Calculated properties

Crystal	Space group	Method	Remark	Average nearest-neighbor distance for gallium atoms [Å]
AlF2GaS2	Pm, No. 6	HSE06+D3	doubtful: two programs disagree under rVV10	1.762